Computed values

compound  symmetry  system  functional  remark  substitution energy E_sub [eV]
L12 Rh3Ta  #221  platinum atom occupying a tantalum lattice site, site fraction 1/8  optB88-vdW  doubtful: it includes the strain energy of another functional's geometry  2.89
orthorhombic CdRb2FCl3  #71  sodium atom occupying a rubidium lattice site, site fraction 1/10  r²SCAN+rVV10+SOC  doubtful: it includes the strain energy of another functional's geometry  0.83
rhombohedral CuK5Sb2  #166  zinc atom occupying a copper lattice site, site fraction 1/4  hybrid DFT (HSE06)  doubtful: it includes the strain energy of another functional's geometry  0.59
monoclinic barium orthotitanate (Ba2TiO4)  #14  rhodium atom occupying a titanium lattice site, site fraction 1/4  MACE-MPA-0 (machine-learned potential)  -  8.73
monoclinic Cu2Ba2SSe2  #12  magnesium atom occupying a copper lattice site, site fraction 1/8  r²SCAN+rVV10  doubtful: it includes the strain energy of another functional's geometry  -0.61
monoclinic rhenium triiodide (ReI3)  #11  chlorine atom occupying an iodine lattice site (site 3 of 6), site fraction 1/18  PET-MAD-S 1.6 (machine-learned potential)  doubtful: it includes the strain energy of another functional's geometry  -0.86
hexagonal Ni6LaSi4  #187  indium atom occupying a silicon lattice site (9-fold site), site fraction 1/12  TM  doubtful: it includes the strain energy of another functional's geometry  2.12
pyrite-type palladium pernitride  -  zirconium atom occupying a palladium lattice site, site fraction 1/16  PET-OMat-S (machine-learned potential)  -  -2.98